At the r²SCAN level, TaInO4 [C2/m] (+1.5% uniaxial strain along [010]) shows a low-frequency dielectric constant of 16.7.

At the PBEsol level, BiLaNa2TeS3 [Pm] shows a low-frequency dielectric constant of 24.7.

According to PBEsol, ordered Al2Se1.5S1.5 [P1] has a low-frequency dielectric constant of 9.6.

At the PBEsol level, BiSrBaF [P4/nmm] (remark: doubtful) shows a low-frequency dielectric constant of 20.2.

According to r²SCAN, NbBiO4 [P2/c] has a low-frequency dielectric constant of 61.6. Measurements on NbBiO4 (phase not stated) find a static permittivity of 41.5 (ceramic, at 4.8 GHz).

According to PBEsol, NbAg3S4 [I-43m] (remark: doubtful) has a low-frequency dielectric constant of 23.8.

According to r²SCAN, Lu2C3N6 [R32] has a low-frequency dielectric constant of 8.5.

At the r²SCAN level, ordered Mg0.5Hg0.25Zn0.25S [P3m1] (at 1 GPa) shows a low-frequency dielectric constant of 9.2.

At the PBEsol level, CuLaO2 [P63/mmc] shows a low-frequency dielectric constant of 12.3.

At the PBEsol level, ordered Mg0.5Zn0.5S [Pna21] (+0.5% biaxial strain in the (001) plane) shows a low-frequency dielectric constant of 7.9.

According to r²SCAN, Ga2SiSe [I-42d] (-0.5% biaxial strain in the (100) plane) has a low-frequency dielectric constant of 14.2.

According to PBEsol, GaPSSe3 [P1] has a low-frequency dielectric constant of 10.7.

According to PBEsol+D3(BJ), HgLi2I4 [I-42m] (at 0.5 GPa) has a low-frequency dielectric constant of 7.4.

According to r²SCAN, WMgO4 [I41/a] has a low-frequency dielectric constant of 18.8. Measurements on WMgO4 (P2/c) find a static permittivity of 18 (298 K, eps22 component, 5-500 kHz).

At the r2SCAN+D4 level, K3RbI4 [Cmmm] shows a low-frequency dielectric constant of 4.9.

At the PBEsol level, Ga2SrO4 [P21/m] shows a low-frequency dielectric constant of 13.3. Experiment gives Ga2SrO4 (P21/c) a static permittivity of 9.2 (ceramic, microwave frequency, sintered at 1275 C).